DFT results

compound, symmetry, case, functional, volume [Å³/atom]
AlSe, Fm-3m, -, DFT-LDA, 19.4
MgSnO3, P21/m, -, r2SCAN+D3(BJ), 13.6
BaNi3, R-3m, -2% uniaxial strain along [0001], DFT (PBEsol), 18.4
cubic Zr3TaC, No. 221, -, r2SCAN+D3(BJ)+SOC, 18.6
trigonal TaWNb2S8, No. 156, -, rVV10, 19.8
orthorhombic AgCuSn, No. 26, -, r2SCAN meta-GGA, 18.6
triclinic ordered Ga2Te1.5Se1.5, No. 1, at 2 GPa, HSE06 hybrid DFT, 27.3
tetragonal Pt2CuAl3, No. 123, -, r2SCAN meta-GGA, 14.0